Calculated properties

When trigonal C$_{2}$In$_{2}$LaN [P$\bar{3}$m1] is calculated with GGA-PBEsol, the lowest optical phonon at the zone centre (negative if imaginary) is -192.9 cm⁻¹. When tetragonal BaLiN [I4mm] is calculated with AM05, the volume is 19.1 Å³/atom. When rhombohedral CaGaRhSr [R3m] is calculated with r²SCAN, the resistivity times mean free path, ρλ (in the basal plane) is 15.20 10⁻¹⁶ Ω m² and the resistivity times mean free path, ρλ (along c) is 19.24 10⁻¹⁶ Ω m². We ran PBEsol+D3(BJ) on K2NiF4-type Ca$_{2}$O$_{4}$Si and found that its theoretical smallest direct gap is 5.043 eV. When monoclinic CuNbRuW [P2/m] is calculated with MACE-MPA-0 (machine-learned potential), the volume is 15.0 Å³/atom. We ran GGA-PBEsol on RbLaIn2Cl6 [R3] (+1.6% biaxial strain in the (10-10) plane) (remark: without LO-TO splitting) and found that its highest zone-center phonon frequency is 239 cm-1. When Cs2LiTlCl6 [Fm-3m] (+1.5% biaxial strain in the (001) plane, other dimensions held) is calculated with GGA-PBEsol, the lowest optical phonon at the zone centre (negative if imaginary) is 33.67 cm⁻¹, the mean electronic relative permittivity is 3.476 and the long-wavelength refractive index (mean over directions) is 1.864. We ran GGA-PBEsol on NiPtAl2 [P4/mmm] (-0.8% uniaxial strain along [001]) and found that its density of states within about 0.2 eV of the Fermi level is 0.407 states/eV per atom and its mean Fermi velocity is 6.740 10⁵ m/s.